Calculated properties

hybrid DFT (HSE06) predicts that La4LuSc3O12 in P-1 has an ω_max(Γ) of the simulation cell of 666.5 cm-1 and an E_mix (ref. LaLuO₃ and LaScO₃, both Pnma) of 7.159 meV per atom.
DFT (r2SCAN) predicts that InMg₇ in Fm-3m has a N(E) within ~0.2 eV of EF of 0.396 states/eV per atom.
DFT (PBEsol) gives MoV₃ in Fm-3m an average volume per atom of 13.5 Å3/atom.
optB88-vdW predicts that Ti3P in Pm-3n has a formation energy per atom of -0.59 eV atom⁻¹.